First-principles data

Compound & Case & Functional & Remark & Net s spin on the atom (in its PAW sphere) [electrons] & Net p spin on the atom (in its PAW sphere) [electrons] \\
\hline
amorphous In-Ga-Zn oxide (In:Ga:Zn = 1:1:2) & O atom (neighbours Ga at 1.78 Å (which has 3 O), Zn at 1.90 Å (4 O), In at 2.10 Å (5 O); 2.86 Å from the defect) at an O vacancy (charge +1; the missing O was bonded to 1 In and 2 Ga; nearest metals Ga at 1.8 Å, Ga at 1.8 Å, In at 2.3 Å, Zn at 3.1 Å and Ga at 3.4 Å) & r²SCAN & a learned potential made the glass; this form is never the stable one in HSE06 & 0.003 & 0.046 \\